Relaxed structures from a DFT study of interstitial Si at the Si core of the 90° Shockley partial in SiC (F-43m)

They can include metastable forms and reference structures, such as a clean host or a free molecule. Learned potentials proposed many of the starting structures, and made any amorphous part.

The defect in the dipole's cell (C288Si289), relaxed in r2SCAN:
577
Lattice="15.0888 -15.1411 0.0158 16.9147 15.1411 -0.0209 0 0 12.3218" pbc="T T T"
C 15.706 -12.93 0.016
Si 17.454 -12.287 0.019
C 12.055 -10.426 0.017
C 17.392 -10.399 0.011
Si 13.835 -9.784 0.014
C 8.438 -7.904 0.025
C 13.823 -7.889 0.01
Si 10.25 -7.283 0.027
Si 15.607 -7.257 0.006
C 10.286 -5.394 0.032
Si 22.698 -4.783 0.018
Si 6.564 -4.742 0.028
Si 12.098 -4.724 0.003
C 22.754 -2.899 0.02
C 27.84 -2.92 0.008
C 12.271 -2.824 0.026
Si 2.851 -2.202 0.025
Si 14.081 -2.2 0.014
C 2.599 -0.312 0.041
Si 0.8 0.317 0.01
C 27.267 2.151 0.009
C 5.865 2.271 0.004
Si 29.043 2.821 -0.001
C 12.85 4.75 -0.006
C 18.146 4.728 -0.002
C 23.545 4.671 0.032
Si 19.942 5.344 0.004
Si 25.349 5.315 0.011
Si 14.618 5.368 -0.005
C 9.336 7.248 -0.007
C 14.626 7.248 0.002
C 19.951 7.238 0.005
Si 11.101 7.854 0.014
Si 16.391 7.881 -0.001
Si 21.737 7.864 0.012
C 11.077 9.715 0.044
C 16.352 9.768 -0.003
C 21.699 9.758 0.007
Si 12.823 10.353 0.004
Si 18.114 10.402 -0.002
C 18.012 12.291 -0.008
Si 14.464 12.904 -0.014
C 6.395 -2.868 0.073
Si 6.011 0.388 0.075
Si 23.543 2.749 0.066
Si 24.523 -2.324 0.168
Si 8.124 -2.172 0.261
C 7.713 -0.39 0.314
C 25.057 -0.502 0.606
C 26.589 -0.497 1.318
C 20.024 -10.359 1.537
C 16.49 -7.887 1.546
C 21.769 -7.869 1.536
Si 18.259 -7.25 1.542
Si 23.542 -7.287 1.545
C 18.293 -5.369 1.539
Si 9.363 -4.704 1.541
Si 14.78 -4.734 1.545
Si 20.066 -4.749 1.541
C 20.154 -2.867 1.534
Si 21.927 -2.27 1.55
Si 11.32 -2.158 1.513
Si 16.716 -2.207 1.538
C 22.175 -0.382 1.486
C 11.65 -0.28 1.51
C 16.947 -0.32 1.517
Si 13.454 0.333 1.516
Si 18.768 0.31 1.492
Si 30.169 0.306 1.517
Si 8.545 0.603 1.519
C 3.25 2.229 1.545
C 13.629 2.219 1.523
C 18.961 2.197 1.522
C 8.413 2.403 1.522
Si 15.415 2.846 1.526
Si 20.794 2.801 1.531
Si 4.968 2.914 1.532
Si 10.201 2.936 1.513
C 15.485 4.732 1.535
C 20.842 4.703 1.542
C 26.243 4.654 1.546
C 10.214 4.789 1.528
Si 6.687 5.419 1.51
Si 11.983 5.378 1.536
Si 17.266 5.362 1.536
C 17.279 7.252 1.54
Si 13.741 7.869 1.544
Si 19.058 7.881 1.543
C 13.706 9.745 1.548
C 19.021 9.775 1.542
Si 15.454 10.39 1.538
Si 20.797 10.417 1.545
C 15.36 12.276 1.528
Si 17.096 12.925 1.532
C 16.88 14.817 1.528
C 13.051 -12.942 1.552
Si 14.811 -12.3 1.557
C 14.737 -10.411 1.553
Si 11.134 -9.823 1.563
Si 16.503 -9.774 1.551
C 11.137 -7.917 1.566
Si 7.538 -7.251 1.567
Si 12.931 -7.264 1.553
C 12.972 -5.36 1.55
C 23.539 -5.441 1.555
C 7.538 -5.321 1.559
Si 25.289 -4.837 1.622
C 3.768 -2.828 1.585
C 9.407 -2.794 1.562
C 14.913 -2.841 1.552
Si 26.962 -2.332 1.555
Si 5.53 -2.157 1.608
C 5.255 -0.26 1.64
Si 3.441 0.339 1.584
Si 26.269 2.719 1.556
Si 22.65 5.319 1.57
C 11.982 7.24 1.551
C 22.659 7.239 1.554
C 25.261 -2.996 1.713
C 24.384 2.102 1.658
Si 23.922 0.23 1.868
C 9.148 -0.27 3.019
C 19.553 -0.335 3.049
C 29.275 -0.341 3.017
Si 21.345 0.268 3.015
Si 27.4 0.26 2.967
C 15.709 -12.93 3.098
Si 17.456 -12.286 3.102
C 12.053 -10.436 3.098
C 17.391 -10.403 3.092
Si 13.834 -9.79 3.094
Si 19.143 -9.755 3.087
C 8.441 -7.895 3.104
C 13.826 -7.894 3.09
C 19.129 -7.885 3.083
Si 10.241 -7.251 3.097
Si 15.609 -7.261 3.087
Si 20.889 -7.263 3.078
C 15.651 -5.372 3.082
C 20.901 -5.409 3.08
C 10.262 -5.33 3.091
Si 22.668 -4.841 3.087
Si 12.082 -4.71 3.085
Si 17.436 -4.737 3.08
Si 6.643 -4.645 3.103
C 22.678 -3.017 3.085
C 17.55 -2.85 3.076
C 27.842 -2.906 3.103
C 12.167 -2.805 3.082
C 6.627 -2.668 3.11
Si 2.833 -2.203 3.109
Si 14.029 -2.196 3.076
Si 19.335 -2.222 3.073
Si 8.605 -2.117 3.084
C 2.598 -0.31 3.111
C 14.271 -0.309 3.071
Si 0.807 0.319 3.086
Si 16.095 0.322 3.061
Si 10.893 0.362 3.085
C 11.014 2.246 3.056
C 16.279 2.21 3.063
C 21.659 2.155 3.094
C 27.243 2.157 3.069
C 5.809 2.363 3.084
Si 18.083 2.838 3.064
Si 29.033 2.809 3.068
Si 12.789 2.858 3.066
Si 7.546 3.009 3.056
C 12.842 4.737 3.076
C 18.154 4.732 3.074
C 23.544 4.675 3.132
C 7.563 4.844 3.058
Si 25.351 5.319 3.092
Si 9.338 5.408 3.068
Si 14.614 5.362 3.076
Si 19.952 5.354 3.081
C 14.622 7.242 3.082
C 9.334 7.258 3.076
C 19.97 7.26 3.082
Si 11.103 7.849 3.097
Si 16.388 7.878 3.08
Si 21.765 7.899 3.089
C 11.086 9.7 3.126
C 16.349 9.765 3.079
C 21.752 9.824 3.083
Si 12.821 10.356 3.093
Si 18.11 10.401 3.08
C 18.001 12.289 3.078
Si 14.457 12.913 3.06
Si 5.992 0.507 3.214
Si 23.533 2.753 3.187
Si 24.358 -2.347 3.264
C 23.848 -0.514 3.729
Si 8.101 0.53 4.303
C 22.31 -0.501 4.401
C 13.038 -12.947 4.63
Si 14.806 -12.306 4.637
C 14.734 -10.416 4.635
C 20.022 -10.356 4.638
Si 11.152 -9.792 4.637
Si 16.502 -9.777 4.633
C 11.144 -7.886 4.633
C 16.489 -7.892 4.627
C 21.768 -7.858 4.621
Si 12.937 -7.255 4.627
Si 18.257 -7.255 4.623
Si 23.542 -7.275 4.633
Si 7.543 -7.237 4.643
C 12.975 -5.356 4.62
C 18.29 -5.377 4.62
C 23.541 -5.423 4.64
C 7.547 -5.303 4.642
Si 20.061 -4.761 4.618
Si 9.368 -4.674 4.636
Si 14.779 -4.733 4.618
C 20.144 -2.89 4.614
C 3.793 -2.831 4.635
C 14.894 -2.842 4.609
C 9.412 -2.741 4.641
Si 21.912 -2.326 4.607
Si 26.957 -2.274 4.633
Si 11.313 -2.153 4.644
Si 16.707 -2.205 4.609
Si 5.562 -2.145 4.644
C 26.733 -0.384 4.551
C 16.939 -0.318 4.599
Si 13.456 0.338 4.629
Si 18.745 0.316 4.59
Si 30.148 0.303 4.58
C 3.246 2.229 4.634
C 13.643 2.222 4.607
C 18.948 2.205 4.608
C 8.425 2.345 4.56
Si 15.426 2.847 4.606
Si 20.775 2.818 4.617
Si 26.34 2.801 4.641
Si 4.965 2.916 4.635
Si 10.191 2.916 4.593
C 15.492 4.735 4.614
C 20.837 4.718 4.626
C 26.28 4.705 4.627
C 10.209 4.778 4.602
Si 6.683 5.431 4.601
Si 11.981 5.375 4.619
Si 17.273 5.364 4.615
C 11.982 7.238 4.633
C 17.285 7.254 4.619
C 22.661 7.256 4.635
Si 13.743 7.867 4.624
Si 19.065 7.884 4.622
C 13.709 9.74 4.627
C 19.029 9.778 4.618
Si 15.454 10.393 4.618
Si 20.807 10.421 4.621
C 15.356 12.282 4.607
Si 17.093 12.928 4.611
C 16.879 14.82 4.599
Si 25.298 -4.824 4.68
C 25.276 -2.974 4.738
C 5.164 -0.276 4.7
C 11.62 -0.267 4.668
Si 3.411 0.336 4.66
C 24.558 2.138 4.742
Si 22.646 5.338 4.651
Si 24.989 0.257 4.954
C 7.812 -0.276 5.975
Si 21.518 0.261 6.042
C 17.553 -2.845 6.147
Si 14.052 -2.198 6.149
Si 19.346 -2.218 6.143
Si 8.321 -2.138 6.082
C 14.321 -0.314 6.141
C 19.642 -0.336 6.09
C 29.357 -0.344 6.134
Si 16.111 0.323 6.136
Si 27.565 0.259 6.086
C 16.284 2.213 6.147
C 21.692 2.158 6.134
C 11.083 2.365 6.136
Si 18.084 2.844 6.148
Si 12.834 2.907 6.146
Si 7.576 2.969 6.104
C 7.567 4.818 6.124
Si 9.338 5.402 6.142
Si 14.463 12.905 6.148
C 15.707 -12.93 6.18
Si 17.455 -12.287 6.185
C 12.057 -10.429 6.175
C 17.392 -10.4 6.176
Si 13.837 -9.785 6.175
Si 19.142 -9.742 6.171
C 8.443 -7.885 6.184
C 13.827 -7.89 6.168
C 19.134 -7.868 6.166
Si 15.609 -7.258 6.166
Si 10.244 -7.249 6.172
Si 20.898 -7.239 6.161
C 15.65 -5.368 6.159
C 20.924 -5.37 6.163
C 10.275 -5.333 6.162
Si 22.698 -4.781 6.179
Si 6.597 -4.694 6.18
Si 12.095 -4.72 6.161
Si 17.436 -4.734 6.158
C 22.755 -2.897 6.181
C 27.84 -2.918 6.17
C 6.517 -2.801 6.174
C 12.21 -2.827 6.15
Si 2.856 -2.197 6.18
C 2.618 -0.308 6.212
Si 0.809 0.319 6.177
Si 6.042 0.367 6.206
C 27.268 2.152 6.17
C 5.871 2.264 6.156
Si 23.545 2.755 6.226
Si 29.044 2.82 6.16
C 18.153 4.734 6.157
C 23.549 4.68 6.192
C 12.869 4.772 6.157
Si 25.352 5.326 6.17
Si 14.63 5.381 6.157
Si 19.949 5.354 6.165
C 9.335 7.252 6.152
C 14.633 7.257 6.163
C 19.963 7.252 6.165
Si 11.1 7.857 6.175
Si 16.397 7.887 6.159
Si 21.753 7.886 6.172
C 11.077 9.717 6.205
C 16.356 9.773 6.158
C 21.726 9.789 6.164
Si 12.822 10.355 6.165
Si 18.119 10.408 6.157
C 18.016 12.297 6.15
Si 24.523 -2.323 6.329
Si 10.94 0.516 6.253
C 25.056 -0.502 6.766
Si 8.835 0.569 7.269
C 26.588 -0.496 7.48
C 9.408 -2.718 7.561
C 22.174 -0.381 7.646
Si 18.776 0.313 7.648
C 8.453 2.367 7.605
C 13.052 -12.942 7.714
Si 14.813 -12.3 7.72
C 14.737 -10.411 7.715
C 20.029 -10.37 7.7
Si 11.134 -9.821 7.713
Si 16.504 -9.773 7.714
C 11.138 -7.913 7.703
C 16.49 -7.886 7.708
C 21.767 -7.864 7.694
Si 12.933 -7.264 7.707
Si 23.541 -7.284 7.706
Si 7.544 -7.236 7.727
Si 18.259 -7.249 7.705
C 12.974 -5.362 7.702
C 18.293 -5.367 7.701
C 23.539 -5.439 7.715
C 7.548 -5.299 7.717
Si 9.365 -4.66 7.679
Si 14.781 -4.734 7.698
Si 20.066 -4.747 7.703
C 20.153 -2.864 7.694
C 3.794 -2.817 7.716
C 14.916 -2.842 7.682
Si 21.927 -2.269 7.71
Si 26.962 -2.331 7.717
Si 16.72 -2.204 7.683
Si 5.567 -2.149 7.728
Si 11.356 -2.142 7.67
C 11.787 -0.289 7.695
C 16.964 -0.317 7.667
Si 3.488 0.343 7.75
Si 13.532 0.333 7.691
Si 30.172 0.307 7.679
C 3.261 2.227 7.708
C 13.657 2.226 7.686
C 18.967 2.201 7.682
Si 26.268 2.72 7.715
Si 20.798 2.805 7.691
Si 4.985 2.895 7.694
Si 15.433 2.853 7.691
Si 10.209 2.97 7.669
C 15.496 4.739 7.696
C 20.846 4.709 7.703
C 26.244 4.656 7.702
C 10.22 4.814 7.689
Si 22.653 5.326 7.731
Si 6.685 5.426 7.663
Si 11.991 5.391 7.697
Si 17.275 5.368 7.698
C 11.987 7.251 7.712
C 17.286 7.258 7.7
C 22.664 7.25 7.715
Si 13.745 7.876 7.704
Si 19.066 7.888 7.703
C 13.709 9.751 7.708
C 19.031 9.784 7.7
Si 15.457 10.394 7.699
Si 20.81 10.427 7.702
C 15.364 12.279 7.689
Si 17.101 12.928 7.691
C 16.886 14.818 7.691
Si 25.289 -4.836 7.783
C 5.35 -0.255 7.813
C 24.384 2.103 7.817
C 25.261 -2.994 7.874
Si 23.921 0.231 8.028
C 9.123 -0.186 8.948
Si 8.471 -1.991 9.004
Si 27.4 0.26 9.127
Si 19.146 -9.759 9.246
C 13.823 -7.893 9.249
C 19.129 -7.887 9.244
Si 10.246 -7.268 9.235
Si 15.607 -7.258 9.247
Si 20.89 -7.265 9.239
C 10.275 -5.361 9.212
C 15.648 -5.368 9.241
C 20.901 -5.41 9.242
Si 22.667 -4.841 9.249
Si 12.093 -4.715 9.242
Si 17.434 -4.734 9.24
C 22.676 -3.017 9.246
C 12.246 -2.814 9.208
C 17.546 -2.846 9.232
C 6.574 -2.675 9.232
Si 14.08 -2.193 9.216
Si 19.333 -2.22 9.232
C 14.35 -0.306 9.233
C 19.554 -0.333 9.211
C 29.275 -0.34 9.177
Si 0.822 0.319 9.244
Si 16.136 0.325 9.223
Si 21.345 0.269 9.176
Si 10.921 0.361 9.19
C 16.295 2.214 9.228
C 27.242 2.157 9.229
C 5.842 2.331 9.244
C 11.022 2.257 9.202
Si 18.092 2.842 9.227
Si 29.032 2.811 9.227
Si 12.799 2.865 9.222
Si 7.571 2.995 9.155
C 12.848 4.744 9.234
C 18.158 4.735 9.235
C 7.568 4.839 9.189
Si 9.339 5.415 9.225
Si 14.619 5.367 9.236
Si 19.954 5.354 9.243
C 14.626 7.247 9.242
C 9.335 7.265 9.237
C 19.969 7.26 9.243
Si 16.392 7.882 9.24
C 16.353 9.769 9.238
C 21.749 9.822 9.243
Si 18.116 10.403 9.239
C 18.014 12.293 9.232
Si 14.46 12.914 9.22
C 15.715 -12.93 9.259
Si 17.464 -12.289 9.264
C 12.051 -10.433 9.254
C 17.393 -10.404 9.254
Si 13.833 -9.788 9.253
C 8.439 -7.902 9.261
Si 6.641 -4.65 9.262
C 27.844 -2.904 9.264
Si 2.854 -2.203 9.26
C 2.626 -0.311 9.267
C 21.659 2.154 9.255
Si 23.532 2.751 9.346
C 23.543 4.672 9.292
Si 25.351 5.314 9.25
Si 11.105 7.853 9.258
Si 21.763 7.896 9.251
C 11.087 9.703 9.287
Si 12.823 10.358 9.254
Si 24.357 -2.348 9.426
Si 6.075 0.479 9.445
C 23.846 -0.515 9.89
Si 8.314 0.608 10.402
C 22.308 -0.501 10.562
C 26.733 -0.384 10.711
Si 30.149 0.304 10.736
C 8.419 2.428 10.678
Si 10.192 2.93 10.742
C 13.037 -12.945 10.789
Si 14.806 -12.305 10.795
C 14.733 -10.414 10.795
C 20.029 -10.364 10.793
Si 11.15 -9.795 10.796
Si 16.501 -9.776 10.792
C 11.142 -7.892 10.79
C 16.487 -7.889 10.788
C 21.773 -7.87 10.78
Si 7.517 -7.278 10.804
Si 12.934 -7.256 10.788
Si 18.256 -7.254 10.783
Si 23.543 -7.277 10.794
C 7.497 -5.376 10.803
C 12.975 -5.357 10.782
C 18.287 -5.375 10.781
C 23.541 -5.424 10.802
Si 9.343 -4.873 10.793
Si 20.059 -4.762 10.78
Si 25.298 -4.825 10.842
Si 14.78 -4.73 10.781
C 20.139 -2.89 10.776
C 3.787 -2.837 10.796
C 14.905 -2.839 10.776
Si 21.909 -2.327 10.769
Si 26.957 -2.274 10.793
Si 5.554 -2.159 10.814
Si 16.714 -2.203 10.774
Si 11.552 -2.08 10.791
C 16.95 -0.317 10.773
C 11.737 -0.22 10.759
Si 3.424 0.33 10.826
Si 18.749 0.315 10.758
Si 13.513 0.365 10.763
C 3.257 2.226 10.793
C 13.654 2.239 10.765
C 18.949 2.203 10.773
Si 20.773 2.813 10.78
Si 26.338 2.799 10.801
Si 4.981 2.908 10.788
Si 15.432 2.856 10.768
C 15.494 4.739 10.775
C 20.831 4.708 10.788
C 26.278 4.7 10.787
C 10.217 4.789 10.76
Si 22.637 5.321 10.812
Si 6.694 5.414 10.752
Si 11.983 5.379 10.777
Si 17.272 5.365 10.777
C 11.985 7.241 10.794
C 22.642 7.227 10.796
C 17.282 7.253 10.78
Si 13.744 7.868 10.784
Si 19.061 7.88 10.783
C 13.711 9.741 10.787
C 19.024 9.774 10.779
Si 15.455 10.393 10.778
Si 20.801 10.412 10.783
C 15.361 12.282 10.766
Si 17.099 12.927 10.769
C 16.881 14.819 10.752
C 25.276 -2.974 10.899
Si 9.388 -2.655 10.857
C 5.183 -0.287 10.883
C 24.556 2.136 10.903
Si 24.988 0.255 11.115
C 9.084 0.061 12.035
Si 21.517 0.258 12.206
Si 27.565 0.259 12.245
Si 19.144 -9.742 12.325
C 19.134 -7.869 12.323
Si 20.901 -7.247 12.32
C 15.647 -5.366 12.324
C 20.925 -5.376 12.323
Si 17.434 -4.734 12.321
C 17.549 -2.845 12.316
Si 19.344 -2.219 12.309
C 14.309 -0.31 12.312
C 19.641 -0.338 12.258
C 29.357 -0.344 12.292
Si 16.104 0.323 12.307
Si 10.846 0.406 12.275
C 16.279 2.211 12.311
C 21.69 2.154 12.297
C 11.027 2.286 12.29
Si 18.079 2.839 12.311
Si 12.794 2.876 12.302
Si 7.576 2.959 12.261
C 7.571 4.809 12.293
Si 9.341 5.395 12.302
